Crystal & Space group & System & Theory & Remark & Result \\
\hline
zinc-blende SiGe & F-43m & Sn on Ge's site next to a vacancy of Si, an ordered alloy, charge 0, spin 1, about C3v symmetry & DD-PBE0 on HSE06 geometries & the ground state is unsure; probably depends on the cell's size & spin population summed over all Ge atoms 1.17 electrons; spin population summed over all Si atoms 0.83 electrons; spin population summed over all Sn atoms 0.01 electrons \\
rutile germanium oxide & No. 136 & Mo at the Ge position ($\mathrm{Mo_{Ge}}$), charge 0, spin 1, about D2h symmetry & r2SCAN on HSE06 geometries & - & spin population summed over all Ge atoms 0.08 electrons; spin population summed over all Mo atoms 1.54 electrons; spin population summed over all O atoms 0.38 electrons \\